First-principles data

At the RPBE level, a Si dangling bond (three O back bonds) near the SiO2/Si(001) interface (model 3) (3.6 Å into the amorphous SiO2 from interface 2, total charge 0, reaction: Si• + NH3 → Si-NH2 + H) (remark: one path at one site in one model; the bonds that change differ from those named; not checked against measurements) shows an apparent activation energy relative to the separated neutral dangling bond and gas-phase NH3 of 0.60 eV.
At the DFT-r2SCAN level, an O atom (bonded to 1 In and 2 Zn at 1.87 to 2.11 Å) in amorphous 1:3:6 indium-gallium-zinc oxide (quenched, defect-free, sample ID 2) (remark: such values missed their lab check; a learned potential made the glass) shows a ¹⁷O quadrupolar coupling constant C_Q of 3.87 MHz and a quadrupolar asymmetry parameter η_Q of 0.14.
According to r2SCAN + SOC, ZrCuSn (No. 62) (r2SCAN cell and atomic positions, with c > a > b) has a resistivity–mean free path product for transport along a, constant-λ approximation of 14.7 ×10⁻¹⁶ Ω m², a (ρ₀λ)_b, constant mean free path of 27.7 ×10⁻¹⁶ Ω m², a product of bulk resistivity and electron mean free path for current along c, with constant mean free path of 29.4 ×10⁻¹⁶ Ω m² and a resistivity-mean free path product ρλ in the constant-λ approximation (from the orientationally averaged conductivity) of 21.7 ×10⁻¹⁶ Ω m².
According to HSE06 ΔSCF on r2SCAN+rVV10 geometries, a C atom (bonded to 2 H, C and Ga; one of 3 alike) of intact adsorbed GaEt3 on (OH + H)/Si(100)-(2×1) (one pair per dimer, all OH on one side of the row) (surface coverage 0.85 nm⁻²) (remark: its lab check passed, but had no case like this) has a C 1s binding energy (referenced to the vacuum level of the adsorbate-free surface, calibrated to one measured line) of 287.60 eV.
According to RPBE//rev-vdW-DF2, cyclo[CCH(O)CH2CH2CCHCH2CH2]* on Rh(211) (remark: the same calculation in rev-vdW-DF2 missed its lab check) has a formation energy (gas-phase references: H2O, CH4, H2) of 10.61 eV.
At the RPBE on rescaled rev-vdW-DF2 geometries level, Mo in place of one Pt atom 4.6 Å below the Pt(111) surface (remark: the same calculation in rev-vdW-DF2 missed its lab check on pure metals) shows a formation energy of substitutional Mo on the Pt site (referenced to the elemental solids) of -1.76 eV.
At the optB88-vdW//rev-vdW-DF2 level, MoO2 adsorbed on Si-terminated tetragonal MoSi2(112) (remark: the same calculation in rev-vdW-DF2 missed its lab check) shows an adsorption energy (negative values indicate binding) of -5.97 eV and an E_f [reference phases: Mo(s), H2O(g), H2(g)] of -2.00 eV.
At the r2SCAN+rVV10//rev-vdW-DF2 level, the reaction SiCl2N(C(CH3)(NCH(CH3)2))(CH(CH3)2)* → iPr-amd* + SiCl2* on Si-terminated CoSi2(111) (iPr-amd: N,N'-diisopropylacetamidinate) (remark: the same calculation in rev-vdW-DF2 missed its lab check) shows a forward barrier E_a,fwd, referenced to the adsorbed reactant of 0.94 eV.
At the r2SCAN-D4//ωB97X-D3(BJ) level, the dissociation of gaseous BF(OH2) into BF and H2O (remark: not checked against measurements; the neutral has a lower form) shows a bond dissociation energy at 0 K of 0.07 eV.
According to RPBE on r2SCAN geometries, slip by 1/2[1-10] on (111) in Cu3Au (Pm-3m) (between atomic planes 2.19 Å apart, under 2% compressive biaxial strain in the plane) (remark: not checked against measurements) has a γ_usf, relaxed parallel as well as perpendicular to the slip plane of 216 mJ/m².
According to DFT-r2SCAN, 1/2[1-10](111) slip in AlSb (No. 216) (shuffle-set slip, in-plane biaxial strain of −2% (negative = compressive)) (remark: not checked against measurements) has a γ_usf, relaxed parallel as well as perpendicular to the slip plane of 875 mJ/m² and a position of the unstable stacking fault as a fraction of the slip vector (normal and lateral relaxation) of 0.5.
According to PBEsol on HSE06 geometries, Si incorporated on the Sn sublattice in cassiterite (SnO2) (charge +1, spin 1/2, about C2v symmetry, nucleus: Sn with 6 O at 2.05 to 2.14 Å, 4.13 Å from the atom with the most spin, mean of 4 alike) (remark: the isotropic part lacks core polarization) has an a_iso(¹¹⁹Sn) of 19.7 MHz and an A_dip(¹¹⁹Sn) (A∥ = A_iso + 2A_dip) of -0.38 MHz.
According to RPBE//rev-vdW-DF2, *MoCl4 + *H → *MoCl3 + *HCl on Mo(321) (remark: probably too high; only an estimate, as no saddle converged; a reactant or product has no intact minimum) has an E_a relative to separately adsorbed reactants of 2.74 eV.
According to a collision-limit estimate on r2SCAN-D4//PBE0-D3(BJ), the gas-phase reaction WOCl4(NHMe2) → WOCl4 + HNMe2 (remark: not checked against measurements) has a log10 of the upper limit to the high-pressure-limit rate constant (s⁻¹) at 200 °C of 8.5, a log10 of the upper limit to the high-pressure-limit rate constant (s⁻¹) at 300 °C of 10.3 and a log10 of the upper limit to the high-pressure-limit rate constant (s⁻¹) at 400 °C of 11.5.
At the r2SCAN + T-matrix and Boltzmann transport level, Er incorporated on the Ga sublattice in wurtzite GaN (neutral defect, directionally averaged) (remark: this method missed its lab check) shows a phononic thermal conductivity at 300 K with 1 × 10¹⁷ defects per cubic centimeter of 239 W/(m·K), a κ_lat(300 K) at a defect concentration of 1×10¹⁸ cm⁻³ of 230 W/(m·K), a k_L (300 K, defect conc. 1e19 cm⁻³) of 188 W/(m·K), a k_ph (300 K, defect conc. 1e20 cm⁻³) of 98.8 W/(m·K) and a phonon heat conductivity for 1 × 10²¹ defects per cubic centimeter at 300 K of 31.5 W/(m·K).
At the HISS level, Si on Ga's site near the interface of amorphous HfO2 on amorphous InGaZnO4 (2.8 Å into the amorphous InGaZnO4 from interface 1) (remark: one site in one model; shallow levels aren't counted) shows a stable charge q between the valence and conduction band edges of a-InGaZnO4 of 1 e.
At the a collision-limit estimate on CCSD(T)//PBE0-D3(BJ) level, the gas-phase reaction TeMePh → TeMe + Ph (remark: not checked against measurements; spin-orbit coupling is treated only roughly) shows a log10 of the upper limit to the high-pressure-limit rate constant (s⁻¹) at 200 °C of -11.1, a log10 of the upper limit to the high-pressure-limit rate constant (s⁻¹) at 300 °C of -6.0 and a log10 of the upper limit to the high-pressure-limit rate constant (s⁻¹) at 400 °C of -2.4.
According to LAK on r2SCAN geometries, an O atom (bonded to 1 In, 2 Ga and 1 Zn; 3.80 Å from the defect) at an O vacancy holding one H (charge -1; as H on metal; the missing O was bonded to 1 Ga and 2 Zn; nearest metals Zn at 1.3 Å, Zn at 1.6 Å, Ga at 1.7 Å, In at 3.1 Å and Zn at 3.5 Å) in amorphous InGaZnO4 of low density (5.24 g/cm³) (remark: such values missed their lab check; a learned potential made the glass; metals trap two of the electrons, and in HSE06 such forms are almost never as stable as charge +1) has a ¹⁷O quadrupolar coupling constant C_Q of -1.75 MHz.
According to optB88-vdW//rev-vdW-DF2, cyclo[C(CH)CCHCHCH] on Si-terminated PtSi(011) (axes b < a < c) (remark: the same calculation in rev-vdW-DF2 missed its lab check) has an E_f (vs. CH4(g), H2(g)) of 6.54 eV.
At the harmonic transition-state theory on optB88-vdW//rev-vdW-DF2 level, surface decomposition of AlH(CH3)2Br* to Al(CH3)2Br* + H* on the Al termination of Al3Ta(110) (remark: the same calculation in rev-vdW-DF2 missed its lab check on barriers) shows a decadic logarithm of the forward rate coefficient in s⁻¹ at 200 °C of 6.1, a decadic logarithm of the forward rate coefficient in s⁻¹ at 300 °C of 7.1, a decadic logarithm of the forward rate coefficient in s⁻¹ at 400 °C of 7.7 and a log10 of the reverse rate constant in s⁻¹ at 300 °C, per site at unit coverages of 9.3.
At the transition-state theory on rev-vdW-DF2//r2SCAN+rVV10 level, the etch step PF3(g) → F (on 1 Ti) + PF2 (on 1 O and 1 Ti) (PF3 breaking its P-F bond) on pristine anatase TiO2(101) (cell area 1.16 nm²) (remark: not checked against measurements) shows a log10 of the forward rate per vacant site (s⁻¹) from the gas at a reactant partial pressure of 1 Torr and 25 °C of -4.9, a log10 of the forward rate per vacant site (s⁻¹) from the gas at a reactant partial pressure of 1 Torr and 250 °C of -2.3, a log10 of the forward rate per vacant site (s⁻¹) from the gas at a reactant partial pressure of 1 Torr and 600 °C of -0.7, a log₁₀[k(25 °C)/s⁻¹] for reaction from the adsorbed complex of -0.1, a log₁₀[k(250 °C)/s⁻¹] for reaction from the adsorbed complex of 4.9 and a log₁₀[k(600 °C)/s⁻¹] for reaction from the adsorbed complex of 7.6.
At the CCSD(T)//ωB97X-D3(BJ) level, the gas-phase dissociative electron attachment e⁻ + BMe(OH) → BMe + OH⁻ (remark: not checked against measurements) shows a thermochemical onset at 0 K of 3.27 eV.
According to r2SCAN-D4/SMD//B3LYP-D4, the aqueous cleavage of the Si-N bond of Si(NH2)2F-NHSiH3 (a cluster model of silicon nitride) by H3PO4 (6 further explicit waters, etchant at 1 mol/L, associative path) (remark: this method missed its lab check; probably overstates the barrier, as another protonated group would leave first; ωB97M-V's Si-N barriers are far below those from measured etch rates) has a largest free energy barrier at 25 °C measured from the reactants or any preceding minimum of 33.5 kJ/mol and a log10 of the reaction rate per bond in 1/s from the Eyring equation at 25 °C with 1 M etchant of 6.9.
At the PBEsol ΔSCF on r2SCAN+rVV10 geometries level, a C atom (bonded to H, 2 C and Ru; one of 7 alike) of intact adsorbed Ru(EtCp)2 on Ru(0001), with a quarter layer of O in hcp hollows (2×2) (coverage 0.99 per nm²) (remark: its lab check passed, but had no case like this; the hole is probably overscreened in this small cell) shows a C 1s core-electron binding energy (CEBE) from E_F on a scale anchored to one measured line of 284.73 eV.
At the r2SCAN+rVV10 level, the polar Pca2₁ phase of ZrO2 with 6.25 cat.% Gd and compensating vacancies on 1.56% of O sites ((001) film, -2% biaxial strain, Zr30Gd2O63 SQS cell, single domain, axis 1 = long axis, axis 3 ∥ P (fluorite reference)) (remark: not checked against measurements) shows an elastic tensor component C11 of 367 GPa, an elastic tensor component C22 of 392 GPa, an elastic tensor component C33 of 419 GPa, an elastic tensor component C23 of 156 GPa, an elastic tensor component C13 of 130 GPa and an elastic tensor component C12 of 201 GPa.
At the a mean-field microkinetic model on RPBE//rev-vdW-DF2 (worse than guessing on published processes) level, MoCl4/Si2Cl6/H2 thermal ALD of Mo3Si (dosed in that order) on Si-terminated Mo3Si(110) (doses: 10 Pa for 2 s then 100 Pa for 10 s then 100 Pa for 10 s, with 5 s purges) (remark: this model missed its lab check; self-limited growth, off the film's composition) shows a net Mo atom uptake per ALD cycle at 200 °C of 1.1 atoms/nm², a net Si atom uptake per ALD cycle at 200 °C of 0.00 atoms/nm², a net Mo atom uptake per ALD cycle at 300 °C of 0.40 atoms/nm² and a net Si atom uptake per ALD cycle at 300 °C of 0.00 atoms/nm².
At the ωB97X-D3(BJ) level, gaseous YOF (name: fluorooxoyttrium) shows a d(Y–O) of 1.809 Å, a d(Y–F) of 2.045 Å and a ∠F–Y–O of 118 degrees.
At the DFT-PBEsol level, Mg-doped wurtzite GaN with 6.25% cation substitution and compensating N vacancies on 2.08% of N sites (0 GPa, Ga45Mg3N47 quasirandom supercell, single configuration) (remark: the same calculation in HSE06 missed its lab check) shows a computed energy gap (counting any defect levels) of 0.88 eV.
According to DFT-HSE06, P incorporated on the Si sublattice complexed with C incorporated on the O sublattice in alpha-quartz SiO2 (No. 154) (charge +1, spin 1, about C1 symmetry, nucleus: Si with 3 O at 1.60 to 1.61 Å and 1 C at 1.82 Å, 1.82 Å from the atom with the most spin) (remark: the isotropic part lacks core polarization) has a smallest-magnitude principal value of the ²⁹Si hyperfine tensor of 27.3 MHz, a ²⁹Si principal hyperfine coupling constant (intermediate in magnitude) of 29.4 MHz and a largest-magnitude principal value of the ²⁹Si hyperfine tensor of 32.4 MHz.
According to r2SCAN on r2SCAN+rVV10 geometries, a polar o-phase (Pca21) Hf0.5Zr0.5O2 (011) film with 4 layers of metal ions and vacuum on both sides (spontaneous polarization along c, Hf/Zr/Hf/Zr plane sequence, bare slab) (remark: not checked against measurements) has an E(parent bulk) − E(monoclinic P21/c bulk) of 54.6 meV per cation.
At the ωB97M-V//ωB97X-D3(BJ) level, MoCl3⁺ formation from gaseous MoCl4⁺ by neutral loss of Cl (remark: not checked against measurements) shows an E_diss at 0 K of 3.44 eV.
At the r2SCAN ΔSCF on HSE06 geometries level, the mean line of the regular Ga atoms inside the GaN in a stack of Si3N4 on polar GaN surfaces (remark: one small model of the interface) shows a Ga 2p BE shift with respect to GaCl3 vapour (energy zero: GaN valence band maximum for the solid, vacuum level for the vapour) of -10.55 eV.